Relaxed structures from a DFT study of the etch step (*Si)2CH2 + H(g) → (*Si)CH3 + *Si• (H• breaking the C-Si back bond, from the C side; once the site has reacted with 1 H2) on 4H-SiC(000-1), with one H on each top C atom

They can include metastable forms, forms that only their symmetry keeps from distorting, and reference structures, such as a clean host or a free molecule. Many lattices were held, and may come from another functional. Learned potentials proposed many of the starting structures, and made any amorphous part.

A slab (48 C, 27 H and 48 Si atoms, net moment 1 μB), relaxed in r2SCAN+rVV10 with the first 36 atoms held:
123
Lattice="10.6518 0 0 -5.3259 9.2248 0 0 0 25" pbc="T T F"
H 0 0 6
H 5.326 0 6
H 2.663 1.537 6
H 7.989 1.537 6
H 0 3.075 6
H 5.326 3.075 6
H -2.663 4.612 6
H 2.663 4.612 6
H 0 6.15 6
H 5.326 6.15 6
H -2.663 7.687 6
H 2.663 7.687 6
Si 0 0 7.491
Si 5.326 0 7.491
Si 2.663 1.537 7.491
Si 7.989 1.537 7.491
Si 0 3.075 7.491
Si 5.326 3.075 7.491
Si -2.663 4.612 7.491
Si 2.663 4.612 7.491
Si 0 6.15 7.491
Si 5.326 6.15 7.491
Si -2.663 7.687 7.491
Si 2.663 7.687 7.491
C 3.551 0 8.114
C 8.877 0 8.114
C 0.888 1.537 8.114
C 6.214 1.537 8.114
C -1.775 3.075 8.114
C 3.551 3.075 8.114
C 0.888 4.612 8.114
C 6.213 4.612 8.114
C -1.775 6.15 8.114
C 3.551 6.15 8.114
C -4.438 7.687 8.114
C 0.888 7.687 8.114
Si 8.88 -0.001 9.996
Si 0.888 1.538 9.999
Si 6.212 1.539 9.999
Si -1.777 3.08 10.006
Si 3.548 3.076 9.998
Si 0.89 4.617 10.001
Si 6.216 4.616 10.01
Si -1.778 6.15 10.011
Si 3.561 6.151 10.013
Si -4.435 7.686 10.014
Si 0.891 7.691 10
Si -1.779 9.219 10.014
C 0.001 0.003 10.632
C 5.326 0.002 10.635
C 2.661 1.539 10.634
C 7.991 1.533 10.621
C 0.003 3.077 10.627
C 5.32 3.077 10.624
C 2.665 4.615 10.635
C 0.003 6.157 10.63
C 2.667 7.689 10.632
C -2.665 4.618 10.656
C 5.342 6.151 10.668
C -2.667 7.677 10.669
Si 0.002 0.009 12.511
Si 5.326 0.006 12.515
Si 2.66 1.542 12.514
Si 7.991 1.526 12.492
Si 0.009 3.08 12.502
Si 5.313 3.076 12.497
Si 2.665 4.619 12.515
Si 0.01 6.165 12.506
Si 2.672 7.692 12.511
Si -2.666 4.617 12.553
Si 5.353 6.148 12.575
Si -2.665 7.668 12.575
C 1.771 0.009 13.145
C 7.104 0 13.139
C 4.433 1.544 13.142
C -0.89 1.551 13.135
C 7.087 3.046 13.098
C 1.775 3.083 13.144
C -0.866 4.62 13.115
C 4.437 4.613 13.15
C 1.782 6.159 13.141
C 4.445 7.702 13.144
C -0.879 7.696 13.154
C -3.525 6.118 13.309
Si 7.095 0.006 15.028
Si 1.769 0.063 15.027
Si -0.897 1.568 15.024
Si 4.422 1.567 15.031
Si 7.052 2.979 14.953
Si 1.758 3.12 15.032
Si 4.435 4.647 15.034
Si -0.832 4.694 14.977
Si 1.794 6.183 15.029
Si -0.884 7.734 15.037
Si 4.43 7.731 15.026
H 7.993 4.133 15.288
Si -3.535 6.225 15.368
C -0.002 0.043 15.625
C 5.326 0.043 15.627
C 7.986 1.527 15.62
C 2.646 1.597 15.632
C -0.035 3.122 15.627
C 5.321 3.106 15.625
C 2.658 4.644 15.63
C 0.031 6.216 15.633
C 2.665 7.719 15.629
C 5.257 6.202 15.662
C -2.633 7.824 15.671
H -0.004 0.041 16.728
H 5.329 0.034 16.73
H 2.647 1.578 16.734
H 7.968 1.561 16.721
H -0.034 3.124 16.729
H 5.35 3.085 16.725
H 2.661 4.642 16.732
H 0.03 6.183 16.733
H 2.67 7.713 16.731
H 5.099 6.194 16.753
H -2.552 7.959 16.762
C -3.099 5.442 17.096
H 7.077 4.48 17.299
H -2.029 5.358 17.304
H -3.512 6.165 17.813

A slab (48 C, 27 H and 48 Si atoms, net moment 1 μB), relaxed in r2SCAN+rVV10 with the first 36 atoms held:
123
Lattice="10.6518 0 0 -5.3259 9.2248 0 0 0 25" pbc="T T F"
H 0 0 6
H 5.326 0 6
H 2.663 1.537 6
H 7.989 1.537 6
H 0 3.075 6
H 5.326 3.075 6
H -2.663 4.612 6
H 2.663 4.612 6
H 0 6.15 6
H 5.326 6.15 6
H -2.663 7.687 6
H 2.663 7.687 6
Si 0 0 7.491
Si 5.326 0 7.491
Si 2.663 1.537 7.491
Si 7.989 1.537 7.491
Si 0 3.075 7.491
Si 5.326 3.075 7.491
Si -2.663 4.612 7.491
Si 2.663 4.612 7.491
Si 0 6.15 7.491
Si 5.326 6.15 7.491
Si -2.663 7.687 7.491
Si 2.663 7.687 7.491
C 3.551 0 8.114
C 8.877 0 8.114
C 0.888 1.537 8.114
C 6.214 1.537 8.114
C -1.775 3.075 8.114
C 3.551 3.075 8.114
C 0.888 4.612 8.114
C 6.213 4.612 8.114
C -1.775 6.15 8.114
C 3.551 6.15 8.114
C -4.438 7.687 8.114
C 0.888 7.687 8.114
Si 8.88 0 9.996
Si 0.888 1.538 9.999
Si 6.212 1.539 9.999
Si -1.777 3.08 10.006
Si 3.548 3.076 9.998
Si 0.89 4.617 10.001
Si 6.216 4.616 10.01
Si -1.778 6.151 10.011
Si 3.561 6.151 10.013
Si -4.435 7.686 10.014
Si 0.891 7.691 10
Si -1.779 9.22 10.014
C 0.001 0.004 10.632
C 5.326 0.002 10.635
C 2.662 1.54 10.634
C 7.991 1.534 10.621
C 0.003 3.077 10.627
C 5.32 3.077 10.624
C 2.665 4.615 10.634
C 0.003 6.157 10.63
C 2.667 7.69 10.632
C -2.665 4.618 10.656
C 5.342 6.151 10.668
C -2.667 7.677 10.669
Si 0.002 0.01 12.511
Si 5.327 0.006 12.515
Si 2.66 1.542 12.514
Si 7.991 1.527 12.492
Si 0.009 3.08 12.502
Si 5.313 3.076 12.497
Si 2.665 4.62 12.514
Si 0.01 6.166 12.506
Si 2.672 7.692 12.511
Si -2.666 4.617 12.552
Si 5.353 6.149 12.574
Si -2.665 7.669 12.575
C 1.771 0.01 13.145
C 7.104 0 13.139
C 4.433 1.544 13.142
C -0.889 1.552 13.136
C 7.087 3.047 13.098
C 1.775 3.084 13.145
C -0.866 4.621 13.114
C 4.437 4.614 13.149
C 1.782 6.16 13.141
C 4.445 7.702 13.144
C -0.878 7.697 13.154
C -3.525 6.119 13.308
Si 7.095 0.006 15.028
Si 1.769 0.063 15.027
Si -0.897 1.569 15.024
Si 4.423 1.567 15.031
Si 7.053 2.979 14.952
Si 1.758 3.12 15.032
Si 4.436 4.647 15.034
Si -0.833 4.695 14.977
Si 1.794 6.184 15.028
Si -0.884 7.735 15.037
Si 4.43 7.732 15.026
H 7.999 4.132 15.284
Si -3.535 6.225 15.366
C -0.001 0.044 15.625
C 5.326 0.044 15.627
C 7.986 1.527 15.62
C 2.646 1.597 15.632
C -0.035 3.123 15.627
C 5.322 3.107 15.624
C 2.658 4.644 15.629
C 0.031 6.217 15.633
C 2.665 7.719 15.629
C 5.258 6.202 15.662
C -2.633 7.825 15.671
H -0.004 0.041 16.728
H 5.328 0.035 16.73
H 2.647 1.579 16.734
H 7.968 1.562 16.721
H -0.034 3.125 16.73
H 5.351 3.086 16.725
H 2.66 4.643 16.732
H 0.031 6.184 16.733
H 2.67 7.713 16.731
H 5.099 6.194 16.753
H -2.552 7.958 16.762
C -3.095 5.441 17.094
H 7.096 4.472 17.293
H -2.024 5.373 17.304
H -3.52 6.157 17.811

A slab (48 C, 27 H and 48 Si atoms, net moment 1 μB), relaxed in r2SCAN+rVV10 with the first 36 atoms held:
123
Lattice="10.6518 0 0 -5.3259 9.2248 0 0 0 27.5" pbc="T T F"
H 0 0 6
H 5.326 0 6
H 2.663 1.537 6
H 7.989 1.537 6
H 0 3.075 6
H 5.326 3.075 6
H -2.663 4.612 6
H 2.663 4.612 6
H 0 6.15 6
H 5.326 6.15 6
H -2.663 7.687 6
H 2.663 7.687 6
Si 0 0 7.491
Si 5.326 0 7.491
Si 2.663 1.537 7.491
Si 7.989 1.537 7.491
Si 0 3.075 7.491
Si 5.326 3.075 7.491
Si -2.663 4.612 7.491
Si 2.663 4.612 7.491
Si 0 6.15 7.491
Si 5.326 6.15 7.491
Si -2.663 7.687 7.491
Si 2.663 7.687 7.491
C 3.551 0 8.114
C 8.877 0 8.114
C 0.888 1.537 8.114
C 6.214 1.537 8.114
C -1.775 3.075 8.114
C 3.551 3.075 8.114
C 0.888 4.612 8.114
C 6.213 4.612 8.114
C -1.775 6.15 8.114
C 3.551 6.15 8.114
C -4.438 7.687 8.114
C 0.888 7.687 8.114
Si 0.887 1.537 9.999
Si 6.211 1.538 9.999
Si -1.777 3.079 10.006
Si 3.548 3.075 9.998
Si 0.89 4.616 10.001
Si 6.216 4.616 10.009
Si -1.778 6.15 10.011
Si 3.561 6.15 10.013
Si -4.435 7.685 10.014
Si 0.89 7.69 10
Si -1.779 9.219 10.014
Si 3.554 9.223 9.996
C 0.001 0.003 10.633
C 5.326 0.001 10.635
C 2.661 1.539 10.634
C 7.991 1.533 10.621
C 0.002 3.076 10.628
C 5.319 3.076 10.625
C 2.665 4.614 10.635
C 0.003 6.156 10.631
C 2.667 7.689 10.632
C -2.666 4.618 10.655
C 5.342 6.151 10.668
C -2.668 7.676 10.669
Si 0 0.009 12.513
Si 5.325 0.006 12.515
Si 2.659 1.541 12.514
Si 7.99 1.526 12.492
Si 0.008 3.079 12.503
Si 5.312 3.075 12.497
Si 2.664 4.619 12.515
Si 0.008 6.164 12.506
Si 2.671 7.691 12.511
Si 7.985 4.616 12.553
Si 5.352 6.148 12.575
Si -2.666 7.667 12.576
C 1.77 0.008 13.147
C 4.432 1.543 13.143
C -0.891 1.55 13.137
C 7.086 3.046 13.094
C 1.774 3.082 13.145
C -0.867 4.62 13.116
C 1.781 6.159 13.143
C 4.443 7.701 13.145
C 1.777 9.224 13.14
C 4.436 4.613 13.15
C -0.88 7.696 13.154
C -3.527 6.117 13.311
Si 7.052 2.978 14.949
Si 7.093 0.004 15.027
Si 1.768 0.06 15.028
Si -0.898 1.567 15.024
Si 4.421 1.566 15.031
Si 1.756 3.118 15.032
Si 4.434 4.646 15.034
Si -0.834 4.692 14.978
Si 1.792 6.182 15.029
Si -0.886 7.732 15.037
Si 4.427 7.731 15.027
H 8.002 4.13 15.278
Si -3.54 6.223 15.366
C -0.003 0.042 15.625
C 5.323 0.042 15.627
C 7.984 1.525 15.618
C 2.644 1.595 15.633
C -0.037 3.12 15.626
C 5.321 3.105 15.623
C 2.656 4.642 15.63
C 0.029 6.215 15.634
C 2.662 7.718 15.63
C 5.254 6.201 15.665
C -2.635 7.82 15.673
H -0.006 0.038 16.728
H 5.326 0.033 16.73
H 2.645 1.577 16.735
H 7.964 1.56 16.718
H -0.036 3.123 16.729
H 5.352 3.081 16.723
H 2.658 4.641 16.733
H 0.027 6.183 16.734
H 2.666 7.711 16.732
H 5.096 6.193 16.756
H -2.555 7.952 16.764
C -3.104 5.425 17.087
H 7.074 4.46 17.28
H -2.034 5.339 17.292
H -3.518 6.139 17.812

A slab (48 C, 27 H and 48 Si atoms, net moment 1 μB), relaxed in r2SCAN+rVV10 with the first 36 atoms held:
123
Lattice="10.6518 0 0 -5.3259 9.2248 0 0 0 27.5" pbc="T T F"
H 0 0 6
H 5.326 0 6
H 2.663 1.537 6
H 7.989 1.537 6
H 0 3.075 6
H 5.326 3.075 6
H -2.663 4.612 6
H 2.663 4.612 6
H 0 6.15 6
H 5.326 6.15 6
H -2.663 7.687 6
H 2.663 7.687 6
Si 0 0 7.491
Si 5.326 0 7.491
Si 2.663 1.537 7.491
Si 7.989 1.537 7.491
Si 0 3.075 7.491
Si 5.326 3.075 7.491
Si -2.663 4.612 7.491
Si 2.663 4.612 7.491
Si 0 6.15 7.491
Si 5.326 6.15 7.491
Si -2.663 7.687 7.491
Si 2.663 7.687 7.491
C 3.551 0 8.114
C 8.876 0 8.114
C 0.888 1.537 8.114
C 6.214 1.537 8.114
C -1.775 3.075 8.114
C 3.551 3.075 8.114
C 0.888 4.612 8.114
C 6.214 4.612 8.114
C -1.775 6.15 8.114
C 3.551 6.15 8.114
C -4.438 7.687 8.114
C 0.888 7.687 8.114
Si 3.552 -0.001 9.999
Si 8.872 0.008 10.013
Si 0.89 1.534 9.998
Si 6.215 1.541 10.014
Si 3.559 3.074 10.014
Si 8.873 3.075 10.009
Si 0.89 4.61 9.999
Si 6.216 4.61 10.011
Si -1.777 6.146 10.006
Si 3.548 6.15 10
Si 0.888 7.691 9.997
Si 6.211 7.686 10.001
C 10.651 0 10.635
C 2.664 1.535 10.634
C 0.003 3.068 10.625
C 2.663 4.611 10.635
C 5.32 6.148 10.63
C 0.004 6.153 10.622
C -2.664 7.688 10.627
C 2.661 7.689 10.632
C -0.002 9.224 10.633
C 7.982 1.55 10.667
C 5.339 3.076 10.67
C 7.987 4.607 10.656
Si 2.664 1.531 12.514
Si 0.009 3.061 12.497
Si 2.661 4.609 12.515
Si 5.311 6.149 12.507
Si 0.011 6.157 12.492
Si -2.669 7.691 12.503
Si 2.658 7.692 12.511
Si -0.006 9.22 12.513
Si 5.321 9.222 12.515
Si 7.979 1.561 12.574
Si 5.347 3.082 12.577
Si 7.989 4.607 12.553
C -0.886 1.535 13.149
C 4.435 1.528 13.148
C 1.776 3.066 13.142
C -0.853 4.613 13.096
C 1.777 6.151 13.14
C 7.087 6.163 13.116
C -0.896 7.677 13.137
C 4.43 7.687 13.143
C -3.554 9.219 13.145
C 1.763 9.222 13.145
C 4.429 4.615 13.155
C 7.119 3.111 13.311
Si 4.392 1.501 15.029
Si 9.739 1.516 15.032
Si 1.762 3.045 15.029
Si -0.772 4.62 14.95
Si 4.4 4.592 15.039
Si 1.78 6.142 15.026
Si 7.007 6.152 14.979
Si -0.906 7.663 15.024
Si 4.405 7.686 15.03
Si -3.576 9.185 15.032
Si 1.745 9.194 15.026
H -2.24 4.859 15.287
Si 7.035 3.05 15.368
C 2.624 1.492 15.632
C -0.02 3.055 15.621
C 2.629 4.589 15.626
C 5.257 6.143 15.635
C 0.018 6.153 15.618
C -2.682 7.63 15.626
C 2.64 7.673 15.629
C -0.033 9.201 15.626
C 5.306 9.205 15.629
C 7.983 1.45 15.663
C 5.198 3.033 15.675
H 2.639 1.502 16.735
H -0.011 3.093 16.721
H 2.634 4.595 16.729
H -0.001 6.119 16.719
H 5.287 6.155 16.735
H -2.684 7.629 16.728
H 2.643 7.679 16.731
H -0.028 9.199 16.729
H 5.306 9.208 16.732
H 8.069 1.316 16.753
H 5.043 3.036 16.766
C 7.516 3.816 17.093
H -2.062 3.867 17.285
H 7.074 4.794 17.3
H 7.093 3.106 17.817

A slab (48 C, 27 H and 48 Si atoms, net moment 1 μB), relaxed in r2SCAN+rVV10 with the first 36 atoms held:
123
Lattice="10.6518 0 0 -5.3259 9.2248 0 0 0 27.5" pbc="T T F"
H 0 0 6
H 5.326 0 6
H 2.663 1.537 6
H 7.989 1.537 6
H 0 3.075 6
H 5.326 3.075 6
H -2.663 4.612 6
H 2.663 4.612 6
H 0 6.15 6
H 5.326 6.15 6
H -2.663 7.687 6
H 2.663 7.687 6
Si 0 0 7.491
Si 5.326 0 7.491
Si 2.663 1.537 7.491
Si 7.989 1.537 7.491
Si 0 3.075 7.491
Si 5.326 3.075 7.491
Si -2.663 4.612 7.491
Si 2.663 4.612 7.491
Si 0 6.15 7.491
Si 5.326 6.15 7.491
Si -2.663 7.687 7.491
Si 2.663 7.687 7.491
C 3.551 0 8.114
C 8.877 0 8.114
C 0.888 1.537 8.114
C 6.214 1.537 8.114
C -1.775 3.075 8.114
C 3.551 3.075 8.114
C 0.888 4.612 8.114
C 6.213 4.612 8.114
C -1.775 6.15 8.114
C 3.551 6.15 8.114
C -4.438 7.687 8.114
C 0.888 7.687 8.114
Si 8.881 0 9.996
Si 0.888 1.539 9.999
Si 6.212 1.539 9.999
Si -1.776 3.08 10.006
Si 3.548 3.076 9.998
Si 0.89 4.617 10.001
Si 6.216 4.617 10.01
Si -1.777 6.151 10.011
Si 3.561 6.151 10.013
Si -4.434 7.686 10.014
Si 0.891 7.691 10
Si -1.779 9.22 10.014
C 0.001 0.004 10.633
C 5.326 0.002 10.636
C 2.662 1.54 10.634
C 7.992 1.534 10.621
C 0.003 3.077 10.628
C 5.32 3.078 10.624
C 2.665 4.615 10.635
C 0.003 6.157 10.631
C 2.667 7.69 10.632
C -2.665 4.619 10.656
C 5.343 6.152 10.668
C -2.667 7.677 10.669
Si 0.002 0.011 12.513
Si 5.326 0.008 12.516
Si 2.66 1.543 12.514
Si 7.991 1.528 12.492
Si 0.009 3.081 12.503
Si 5.313 3.077 12.497
Si 2.666 4.621 12.515
Si 0.009 6.166 12.506
Si 2.672 7.693 12.511
Si -2.665 4.618 12.553
Si 5.353 6.15 12.575
Si -2.665 7.67 12.576
C 1.772 0.011 13.147
C 7.104 0.001 13.14
C 4.433 1.545 13.143
C -0.89 1.553 13.137
C 7.087 3.048 13.095
C 1.775 3.085 13.145
C -0.866 4.622 13.117
C 1.782 6.161 13.143
C 4.445 7.703 13.145
C 4.438 4.615 13.15
C -0.879 7.698 13.154
C -3.525 6.119 13.311
Si 7.053 2.98 14.949
Si 7.095 0.007 15.028
Si 1.769 0.064 15.027
Si -0.897 1.57 15.024
Si 4.422 1.569 15.031
Si 1.758 3.121 15.032
Si 4.435 4.649 15.034
Si -0.832 4.695 14.979
Si 1.794 6.185 15.029
Si -0.884 7.735 15.038
Si 4.429 7.733 15.027
H 8.001 4.133 15.279
Si -3.537 6.226 15.366
C -0.002 0.045 15.625
C 5.326 0.045 15.627
C 7.986 1.528 15.618
C 2.646 1.598 15.633
C -0.035 3.123 15.628
C 5.322 3.108 15.623
C 2.658 4.645 15.63
C 0.031 6.218 15.635
C 2.664 7.72 15.629
C 5.256 6.203 15.665
C -2.633 7.825 15.673
H -0.004 0.041 16.728
H 5.328 0.035 16.73
H 2.647 1.58 16.735
H 7.966 1.564 16.718
H -0.033 3.125 16.73
H 5.353 3.086 16.723
H 2.66 4.644 16.732
H 0.031 6.187 16.735
H 2.669 7.714 16.732
H 5.098 6.195 16.756
H -2.553 7.957 16.763
C -3.094 5.437 17.089
H 7.108 4.461 17.281
H -2.023 5.38 17.3
H -3.528 6.144 17.81
